Crystal; Symmetry; Method; Resistivity times mean free path along worst axis [×10⁻¹⁶ Ω m²]
U₂Pt₂In intermetallic; P4/mbm, tetragonal; DFT-r2SCAN; 27.8